Calculated properties

Compound; Space group; Case; Functional; Remark; Result; lab value
cubic double perovskite TaHoBa2O6; -; (110) surface plane, thickness t = 5.9 Å; PBEsol; -; surface energy per unit area 1.2 J/m^2; -
Al4AgNi3; P4/mmm; -; PBEsol; -; mean atomic volume 13 Å3/atom; -
ZnNi2Sc2; -; (010)-oriented slab, slab thickness of about 8 Å, indexed in the ordered cell, Ni atoms nearest the surface replaced with Pt; r²SCAN; doubtful; work function φ 4.2 eV; -
CuIr8; I4/mmm; (100) surface plane, thickness t = 12.1 Å; r²SCAN; -; surface energy per unit area 3.1 J/m^2; -
AuK5Cl4; C2/m; (010) surface plane, thickness t = 8.9 Å; r2SCAN+rVV10; -; computed direct gap E_g,dir 3.826 eV; -
CsBC4N4; C2/c; Cd_B center, 1 out of 4; PBEsol; -; "total magnetic moment per cell 1 μB; maximum atom-resolved spin moment 0.117 μB"; -
Sn2RhCa; -; (001)-oriented slab, about 15 Å thick, with gallium in place of the outermost tin; rVV10; -; work function φ 4.2 eV; -
Pt3S2Se2Te2; Cm; -; LDA; doubtful: it includes the strain energy of another functional's geometry; E_form -0.4 eV/atom; -
FeGaCu2S4; C2; -; r²SCAN; -; net magnetic moment μ 0.6 μ_B/atom; -
Y3AsS2; P-3m1; -; vdW-DF2; -; N(E) within ~0.2 eV of E_F 0.396 states/eV per atom; -
TaNbW4; P-3m1; -; HSE06; -; N(E) within ~0.2 eV of E_F 0.392 states/eV per atom; -
filled Re3B-type V3PN; -; (110) surface plane, thickness t = 5.9 Å; HSE06; -; work function φ 3.8 eV; -
Al2Ru5Ta2Ti; P4/mmm; -; rev-vdW-DF2; -; N(E) within ~0.2 eV of E_F 0.340 states/eV per atom; -
MnSb2; Pa-3; (001) surface, 12.9 Å film; HSE06; doubtful: it includes the strain energy of another functional's geometry; surface energy per unit area 0.8 J/m^2; -
Pb2MgS3; Immm; neutral S_Pb center, 30-atom supercell, referenced to the pure elements; HSE06; doubtful: it includes the strain energy of another functional's geometry; E_form 4.0 eV; -
K2S2O5; P2_1/m; neutral V_S center (next to 2 O), periodic cell with 36 atoms; HISS; -; "computed largest energy gap near the Fermi level 5.450 eV; computed electronic gap between occupied and empty levels 5.450 eV"; -
PbS; P2_1/m; (010) surface plane, thickness t = 4.0 Å; HSE06; -; computed band gap 2.3 eV; bulk PbS (Fm-3m): band gap 0.41 eV (bulk)
Al3InPd4La2; C222; neutral In_La center, periodic cell with 30 atoms; HSEsol; -; N(E) within ~0.4 eV of E_F 0.469 states/eV per atom; -
ordered ZnSe0.5Te0.5; Cm; Bi_Te center (site 2 of 3), 1 out of 9; r2SCAN+D3(BJ)-ATM; -; "computed largest energy gap near the Fermi level 0.966 eV; computed electronic gap between occupied and empty levels 0.000 eV"; undoped ZnSe0.5Te0.5 (alloy, F-43m): band gap 2.3 eV
ZnK2O2; Ibam; neutral Li_i center, 30-atom supercell, referenced to the pure elements; vdW-DF3-opt2; doubtful: it includes the strain energy of another functional's geometry; E_form 1.2 eV; -
Bi2Ca5O2; P4/mmm; -; PBEsol; doubtful; ε_s 25; -
BiIn4AgNi6; Imm2; -; r²SCAN; -; "lattice parameter a 5.223 Å; b-axis length 8.771 Å; lattice constant c 8.972 Å"; -
Zn2Cd2S3Te; Pm; neutral V_Cd center (next to 4 S), 32-atom supercell, referenced to the pure elements; r²SCAN; -; E_form 3.8 eV; -
Ru4WTi3; R-3m; (11-20) surface plane, thickness t = 4.3 Å; PBEsol; -; computed band gap 0.0 eV; -